formula; symmetry; case; method; result
LiCo2Si; Fm-3m; -; PBEsol+DMFT; "maximum PM-phase persistent d-shell moment 0.110 μB; max. instantaneous d moment 1.332 μB; quasi-particle mass in units of the bare band mass 1.375"
FeGa4In intermetallic; I4/mcm; -; PBEsol+DMFT; "maximum PM-phase persistent d-shell moment 0.899 μB; max. instantaneous d moment 1.903 μB; quasi-particle mass in units of the bare band mass 1.723"
Ta4Au intermetallic; -; (001) thin film, thickness ≈ 11 Å, indexed as {110} in the underlying cubic cell, Nb substituted for the outermost Ta; PBEsol+DMFT; "maximum PM-phase persistent d-shell moment 0.096 μB; max. instantaneous d moment 1.760 μB; quasi-particle mass in units of the bare band mass 1.063"
alpha-Sr2VO4; -; -; PBEsol+DMFT; "maximum PM-phase persistent d-shell moment 0.681 μB; max. instantaneous d moment 1.574 μB"